Cs2Sr2BiAs in P4mm by r2SCAN+rVV10 => electrons per atom (filled shells, As 4s) 1.8, band centre from the valence band top (filled shells, As 4s) -8.62 eV, electrons per atom (filled shells, As 4p) 4.9, band centre from the valence band top (filled shells, As 4p) -0.59 eV
Bi2RhSc6 in P-62m by r²SCAN => states at Fermi level with spin-orbit coupling 0.60 per eV per atom